First-principles data

According to DFT-r2SCAN, Pd at the coincidence interface of Rh(111) with Ti-terminated TiN(111) (one solute atom per 1.00 nm², matched at 16:13 surface cells, rotated by 13.9°, TiN strained by -0.4% and -0.4%) (remark: not checked against measurements; an idealized interface, with no sites tried inside the TiN; the conductor would break within itself first) has a free-surface segregation energy from a substitutional site in bulk Rh (negative if bound) (solute on the Rh fracture surface) of -0.48 eV. According to r2SCAN+rVV10, P at the CSL interface of Rh(111) with two graphene layers (1 solute per 0.81 nm², 13:16 surface-cell coincidence, twist 13.9°, graphene strain -1.6% and -1.6%) (remark: not checked against measurements; an idealized interface, with no sites tried inside the graphene; the host has moments that may be an artifact) has a free-surface segregation energy from a substitutional site in bulk Rh (negative if bound) (solute on the Rh fracture surface) of -1.87 eV.